Computed values

tetragonal Be$_8$C$_3$MgN$_2$ (I-4m2) was studied in diffusion Monte Carlo on cohesion (with LDA's fixed nodes), where its cohesive energy by diffusion Monte Carlo equals 4.91 eV per atom.
orthorhombic BBe$_4$LiN$_4$ (Pmmn) was studied in diffusion Monte Carlo on cohesion (with LDA's fixed nodes), where its cohesive energy by diffusion Monte Carlo equals 5.07 eV per atom.
Within diffusion Monte Carlo on cohesion (with LDA's fixed nodes), monoclinic B$_5$CSi (C2/m) is found to have a cohesive energy by diffusion Monte Carlo of 6.08 eV per atom.
Within diffusion Monte Carlo on cohesion (with LDA's fixed nodes), rhombohedral Al4C3 (R-3m) is found to have a cohesive energy by diffusion Monte Carlo of 5.53 eV per atom.
Within diffusion Monte Carlo on cohesion (with LDA's fixed nodes), FeOCl-type INZr is found to have a cohesive energy by diffusion Monte Carlo of 5.76 eV per atom.
Within diffusion Monte Carlo on cohesion (with LDA's fixed nodes), cubic F$_6$K$_2$Si (Fm-3m) is found to have a cohesive energy by diffusion Monte Carlo of 4.74 eV per atom.
tetragonal CsSi (I4$_1$/acd) was studied in diffusion Monte Carlo on cohesion (with LDA's fixed nodes), where its cohesive energy by diffusion Monte Carlo equals 2.80 eV per atom.
Within diffusion Monte Carlo on cohesion (with LDA's fixed nodes), trigonal MgSb$_2$Te$_4$ (P-3m1) is found to have a cohesive energy by diffusion Monte Carlo of 2.58 eV per atom.
NaCaMgAlSi4O12 (C2) was studied in diffusion Monte Carlo on cohesion (with LDA's fixed nodes), where its cohesive energy by diffusion Monte Carlo equals 6.17 eV per atom.
tetragonal F$_2$Mg was studied in diffusion Monte Carlo on cohesion (with LDA's fixed nodes), where its cohesive energy by diffusion Monte Carlo equals 4.96 eV per atom. In the lab, it shows a cohesive energy of 336.82 kcal/mol (single crystal, atomization enthalpy at 298.15 K).
1T-Sc2CCl2 (P-3m1) was studied in diffusion Monte Carlo on cohesion (with LDA's fixed nodes), where its cohesive energy by diffusion Monte Carlo equals 5.34 eV per atom.
cubic BaCl$_8$Cs$_6$ (Fm-3m) was studied in diffusion Monte Carlo on cohesion (with LDA's fixed nodes), where its cohesive energy by diffusion Monte Carlo equals 3.51 eV per atom.
berlinite (AlO$_4$P) was studied in diffusion Monte Carlo on cohesion (with LDA's fixed nodes), where its cohesive energy by diffusion Monte Carlo equals 5.91 eV per atom.
Within diffusion Monte Carlo on cohesion (with LDA's fixed nodes), orthorhombic AsB$_6$ (Cmce) is found to have a cohesive energy by diffusion Monte Carlo of 5.80 eV per atom.
SiTeI2 (Pna21) was studied in diffusion Monte Carlo on cohesion (with LDA's fixed nodes), where its cohesive energy by diffusion Monte Carlo equals 2.75 eV per atom.
Within diffusion Monte Carlo on cohesion (with LDA's fixed nodes), KCaAsO4·8H2O (Amm2) is found to have a cohesive energy by diffusion Monte Carlo of 3.83 eV per atom.
hexagonal C$_2$Cs$_2$ (P-62m) was studied in diffusion Monte Carlo on cohesion (with LDA's fixed nodes), where its cohesive energy by diffusion Monte Carlo equals 4.08 eV per atom.
monoclinic F$_4$O$_5$P$_2$Zr (P2$_1$/m) was studied in diffusion Monte Carlo on cohesion (with LDA's fixed nodes), where its cohesive energy by diffusion Monte Carlo equals 5.58 eV per atom.
Within diffusion Monte Carlo on cohesion (with LDA's fixed nodes), orthorhombic Cl$_2$F$_2$O$_5$ (P2$_1$2$_1$2$_1$) is found to have a cohesive energy by diffusion Monte Carlo of 1.99 eV per atom.
tetragonal As$_2$Be$_4$S (I-4m2) was studied in diffusion Monte Carlo on cohesion (with LDA's fixed nodes), where its cohesive energy by diffusion Monte Carlo equals 3.62 eV per atom.
monoclinic Ca$_5$P$_8$ (C2/m) was studied in diffusion Monte Carlo on cohesion (with LDA's fixed nodes), where its cohesive energy by diffusion Monte Carlo equals 3.75 eV per atom.
rhombohedral Be$_4$CMgN$_2$ (R-3m) was studied in diffusion Monte Carlo on cohesion (with LDA's fixed nodes), where its cohesive energy by diffusion Monte Carlo equals 4.86 eV per atom.
rhombohedral ClO$_3$TeY$_3$ (R3m) was studied in diffusion Monte Carlo on cohesion (with LDA's fixed nodes), where its cohesive energy by diffusion Monte Carlo equals 6.48 eV per atom.
Si2O3Se (Ima2) was studied in diffusion Monte Carlo on cohesion (with LDA's fixed nodes), where its cohesive energy by diffusion Monte Carlo equals 5.78 eV per atom.
Within diffusion Monte Carlo on cohesion (with LDA's fixed nodes), orthorhombic Cs$_2$Sb$_2$Si (Ibam) is found to have a cohesive energy by diffusion Monte Carlo of 2.71 eV per atom.
3R-Cl$_2$Zr (R3m) was studied in diffusion Monte Carlo on cohesion (with LDA's fixed nodes), where its cohesive energy by diffusion Monte Carlo equals 4.83 eV per atom.
orthorhombic I$_2$Sr (Pbca) was studied in diffusion Monte Carlo on cohesion (with LDA's fixed nodes), where its cohesive energy by diffusion Monte Carlo equals 3.42 eV per atom. Experiment gives it a cohesive energy of 3.23 eV per atom (heats of formation).
Within diffusion Monte Carlo on cohesion (with LDA's fixed nodes), LiBe4N3 (R-3m) is found to have a cohesive energy by diffusion Monte Carlo of 4.85 eV per atom.
Within diffusion Monte Carlo on cohesion (with LDA's fixed nodes), Cs2CI (I-42d) is found to have a cohesive energy by diffusion Monte Carlo of 3.43 eV per atom.
Within diffusion Monte Carlo on cohesion (with LDA's fixed nodes), Mg3SbN (P63/mmc) is found to have a cohesive energy by diffusion Monte Carlo of 3.15 eV per atom.
Within diffusion Monte Carlo on cohesion (with LDA's fixed nodes), monoclinic BC$_2$Sr (P2$_1$/c) is found to have a cohesive energy by diffusion Monte Carlo of 5.97 eV per atom.
Within diffusion Monte Carlo on cohesion (with LDA's fixed nodes), wurtzite-derived Mg$_2$N$_3$Sb is found to have a cohesive energy by diffusion Monte Carlo of 3.98 eV per atom.